Calculated properties

orthorhombic WTiO$_4$ (No. 65) (-2% biaxial strain in the (010) plane) was studied in DFT (PBE), where its volume equals 10.7 Å³/atom. stannite-type copper cobalt tin sulfide was studied in DFT-LDA, where its theoretical band gap E$_g$ equals 0.00 eV. Within DFT (PBEsol), SnH4 (Cmcm) is found to have a formation enthalpy of 0.16 eV/atom. triclinic Zr$_2$N$_2$O (No. 1) (-3% uniaxial strain along [001]) was studied in DFT (PBEsol), where its average electron effective mass equals 0.88 m0. Bi2O2Se (I4/mmm) (+1.6% biaxial strain in the (001) plane, other dimensions held) was studied in DFT (PBEsol), where its average nearest-neighbor distance equals 2.527 Å, its minimum first-shell distance around Bi equals 2.331 Å and its d$_{max}$ from Bi to its first coordination shell equals 2.331 Å. Within HSEsol, trigonal YLuO$_3$ (No. 156) (P3m1 order with 50% unlike pairs) (remark: doubtful: it includes the strain energy of another functional's geometry) is found to have a relative energy vs. the P3m1 ordering with 33% heteroatomic pairs of -0.897 meV per atom. Within r2SCAN meta-GGA, rhombohedral Mg$_2$PI (No. 160) (remark: doubtful) is found to have an average electron effective mass of 0.22 m0. Within WC, NiAs-type chromium monotelluride is found to have a net magnetization of 1.96 Bohr magnetons per atom. In the lab, it shows a saturation moment per atom of 1.25 μB. Within DFT (PBE), cubic ordered Sc$_{0.25}$Al$_{0.75}$N (No. 215) is found to have a formation enthalpy of -1.37 eV/atom. rhombohedral ScIn$_2$GaO$_6$ (No. 146) (+2% biaxial strain in the (0001) plane) was studied in GW (G0W0 from PBE), where its theoretical direct band gap equals 3.308 eV. Within DFT (PBEsol), a two-dimensional crystal of BiSbSe$_3$ (remark: without LO-TO splitting) is found to have a maximum zone-center phonon frequency (no LO-TO splitting) of 201 cm⁻¹. Within optB88-vdW, ZnPtAs2 (R3m) is found to have a volume of 22.6 Å³/atom. monoclinic VPtTe$_4$ (No. 10) (at 4 GPa) was studied in DFT (PBE), where its theoretical band gap E$_g$ equals 0.00 eV. Within PET-OMat-S (machine-learned potential), MnFeCo3Ni3 (P4mm) (+2% uniaxial strain along [110]) is found to have a strain-induced change in total energy of 2.762 meV per atom and an applied uniaxial stress (σ > 0 for tension) of 3.809 GPa. K4SnTe4 (P-43m) was studied in DFT (PBE), where its bulk modulus B equals 13 GPa. Within DFT (PBE), monoclinic nickel diarsenide (No. 15) (+2% uniaxial strain along [001]) is found to have a theoretical band gap E$_g$ of 0.15 eV. Measurements on unstrained NiAs2 (β, rammelsbergite, marcasite type, Pnnm) find a band gap of 0.05 eV (ceramic, thermal gap, approximate, from data at 400-500 K, resistivity vs temperature).